| crystal | case | theory | remark | result |
|---|---|---|---|---|
| amorphous InGaZnO4 | O atom (bonded to 2 In and 2 Zn; 3.80 Å from the defect) at interstitial H (charge +1; as a hydroxyl; nearest metals Ga at 2.6 Å, In at 2.6 Å, Zn at 2.6 Å, Zn at 2.9 Å and Ga at 3.2 Å) | r2SCAN | such values missed their lab check; a learned potential made the glass; includes a lasting rearrangement of the glass | quadrupole coupling C_Q of ¹⁷O -2.99 MHz; field-gradient asymmetry η 0.33 |
| amorphous Ga2O3 | O atom (bonded to 3 Ga; 3.16 Å from the defect) at interstitial H (charge -1; as H on metal; nearest metals Ga at 1.5 Å, Ga at 2.7 Å, Ga at 2.9 Å, Ga at 3.1 Å and Ga at 3.4 Å) | r2SCAN | such values missed their lab check; a learned potential made the glass; usually not the lowest form at this charge | quadrupole coupling C_Q of ¹⁷O 6.24 MHz; field-gradient asymmetry η 0.37 |
| amorphous oxide of In and Ga in the atomic ratio 1:5 | O atom (bonded to 2 In and 2 Ga; 3.51 Å from the defect) at interstitial H (charge -1; as H on metal; nearest metals Ga at 1.7 Å, In at 2.0 Å, Ga at 3.1 Å, Ga at 3.2 Å and Ga at 3.2 Å) | r2SCAN | such values missed their lab check; a learned potential made the glass; usually not the lowest form at this charge; includes a lasting rearrangement of the glass; the sign means little, as η is near 1 | quadrupole coupling C_Q of ¹⁷O 2.54 MHz; field-gradient asymmetry η 0.96 |
| a-In–Ga–Zn–O with cation ratio In:Ga:Zn = 3:1:2 | O atom (bonded to 2 In and 1 Ga at 1.85 to 2.17 Å), sample 4, generated by quenching, no defect introduced | HSE06 on r²SCAN geometries | such values missed their lab check; a learned potential made the glass | quadrupole coupling C_Q of ¹⁷O 4.64 MHz |